| Crystal | Case | Functional | Remark | Ground-state q_Bader(O) [e] | Bader charge of O with the core hole (hole charge included) [e] | Range (max − min) of O 1s shifts over like atoms in the initial-state approximation [eV] |
|---|---|---|---|---|---|---|
| amorphous SiO2 surface with OH at an areal density of 4.1 nm⁻² | surface O atom (bonded to Si, and to Hf of the adsorbate; 0.6 Å below the adsorbate-free surface's top heavy atom; one of 2 alike) beside the adsorbed product of the step O-H* + O-Hf(NEt2)3* → (O)2Hf(NEt2)2* + HNEt2 (earlier: Hf(NEt2)4 binds at O-H and loses NEt2 as HNEt2), at a coverage of 0.69/nm² | r2SCAN on r2SCAN+rVV10 geometries | one small patch, and a learned potential made the glass; the surface is metastable, as it has a lower form; the product may have lower forms | -1.47 | -0.83 | 0.15 |